| Crystal | Space group | Case | Functional | Volume [Å^3/atom] |
|---|---|---|---|---|
| cubic Ge3N4 | I-43d, no. 220 | - | SevenNet-0 (machine-learned potential) | 12 |
| orthorhombic ZrWSi2 | Pmmm, no. 47 | at 3 GPa | PET-OMat-S (machine-learned potential) | 16 |